Simulation summary

With DD-PBE0 on HSE06 geometries, we obtain for Pt on Ge's site in diamond-cubic Ge (Fd-3m) (at the measured lattice, charge +1, spin 1/2, about C3v symmetry) (remark: sensitive to the k-mesh) a net spin on all the Ge atoms of 0.79 electrons and a net spin on all the Pt atoms of 0.22 electrons.
With DD-PBE0 on HSE06 geometries, we obtain for the O_i-P_Ge associate in zinc blende SiGe (F-43m) (an ordered alloy, charge 0, spin 1/2, about Cs symmetry) (remark: this charge is never the stable one; probably depends on the cell's size; sensitive to the k-mesh) a net spin on all the Ge atoms of 0.28 electrons, a net spin on all the O atoms of 0.02 electrons, a net spin on all the P atoms of 0.10 electrons and a net spin on all the Si atoms of 0.59 electrons.